Relaxed structures from a DFT study of B on As's site in Al8SbAs7 (F-43m)

They can include metastable forms and reference structures, such as a clean host or a free molecule. Learned potentials proposed many of the starting structures, and made any amorphous part.

A periodic cell (Al32As27BSb4, charge -2), relaxed in DD-RSH-CAM:
64
Lattice="0 11.485 0 -11.485 0 0 0 0 11.485" pbc="T T T"
As -2.864 2.873 0.006
As -8.6 8.609 0.006
Sb -11.477 11.481 0
Al -4.318 1.449 1.454
Al -9.977 1.496 1.491
Al -7.226 4.247 1.516
Al -1.445 4.327 1.453
Al -10.024 7.156 1.454
Al -4.245 7.228 1.526
Al -7.146 10.028 1.453
Al -1.49 9.983 1.498
As -2.871 0.001 2.878
As -11.483 2.873 2.872
As -5.705 2.911 2.908
As -2.908 5.705 2.916
As -8.562 5.768 2.908
As -11.472 8.603 2.878
As -5.768 8.565 2.916
As -8.6 11.475 2.872
Al -7.226 1.516 4.245
Al -9.957 4.248 4.245
Al -1.446 1.449 4.325
Al -1.517 7.228 4.253
Al -10.024 10.027 4.325
Al -4.245 9.956 4.253
Al -4.521 4.516 4.529
Al -6.957 6.952 4.529
As -11.473 -0.001 5.741
Sb -5.732 0 5.741
As -2.9 2.911 5.713
Sb -11.473 5.74 5.741
B -5.722 5.751 5.73
As -8.562 8.573 5.713
As -8.555 2.918 5.76
As -2.908 8.565 5.776
Al -6.936 4.536 6.944
Al -4.522 6.952 6.965
Al -10.015 1.458 7.149
Al -4.237 1.516 7.234
Al -1.508 4.247 7.234
Al -9.957 7.236 7.234
Al -7.226 9.965 7.234
Al -1.445 10.027 7.154
As -8.597 0.011 8.605
As -11.462 2.876 8.605
As -5.752 2.918 8.563
As -8.555 5.72 8.563
As -2.901 5.768 8.57
As -11.483 8.609 8.608
As -5.705 8.573 8.57
As -2.864 11.475 8.608
Al -7.14 1.458 10.023
Al -1.484 1.496 9.985
Al -4.237 4.248 9.965
Al -10.015 4.332 10.023
Al -7.226 7.236 9.965
Al -1.446 7.156 10.032
Al -9.978 9.99 9.985
Al -4.317 10.027 10.031
As -5.733 -0.001 11.481
As -8.596 2.876 11.47
As -11.474 5.74 11.481
Sb -5.733 5.741 11.481
As -2.87 8.603 11.48

A periodic cell (Al32As27BSb4, charge -1, net moment 1 μB), relaxed in DD-RSH-CAM:
64
Lattice="0 11.485 0 -11.485 0 0 0 0 11.485" pbc="T T T"
As -2.865 2.87 0.007
As -8.602 8.609 0.006
Sb -11.482 11.477 -0.001
Al -4.314 1.45 1.454
Al -9.964 1.508 1.498
Al -7.224 4.248 1.523
Al -1.442 4.327 1.452
Al -10.024 7.161 1.453
Al -4.236 7.238 1.532
Al -7.144 10.032 1.451
Al -1.494 9.979 1.501
As -2.87 0.003 2.873
As -5.704 2.914 2.912
As -0.003 2.87 2.87
As -2.909 5.699 2.913
As -8.561 5.769 2.909
As -11.47 8.604 2.873
As -5.774 8.565 2.914
As -8.603 11.47 2.87
Al -7.223 1.526 4.246
Al -9.947 4.25 4.246
Al -1.514 7.239 4.246
Al -4.234 9.958 4.246
Al -1.443 1.444 4.323
Al -10.03 10.031 4.325
Al -4.498 4.517 4.539
Al -6.959 6.972 4.537
As -11.476 -0.001 5.74
As -2.897 2.904 5.712
Sb -11.481 5.737 5.737
B -5.736 5.74 5.724
As -8.57 8.576 5.712
Sb -5.734 11.48 5.736
As -8.56 2.913 5.761
As -2.911 8.562 5.77
Al -6.941 4.531 6.954
Al -4.514 6.956 6.952
Al -10.019 1.452 7.153
Al -4.226 1.523 7.242
Al -1.505 4.241 7.241
Al -9.95 7.246 7.242
Al -7.232 9.969 7.238
Al -1.444 10.03 7.153
As -8.599 0.013 8.608
As -11.459 2.873 8.607
As -5.759 2.912 8.565
As -8.56 5.715 8.565
As -2.909 5.762 8.56
As -5.712 8.563 8.558
As -0.007 8.608 8.608
As -2.865 11.467 8.609
Al -7.141 1.455 10.029
Al -1.483 1.506 9.985
Al -4.228 4.244 9.966
Al -10.02 4.332 10.028
Al -7.227 7.243 9.967
Al -1.448 7.155 10.03
Al -9.968 9.99 9.985
Al -4.317 10.024 10.029
As -8.598 2.877 11.47
As -11.476 5.739 11.481
Sb -5.734 5.736 11.479
As -2.873 8.599 11.473
As -5.732 11.482 11.48
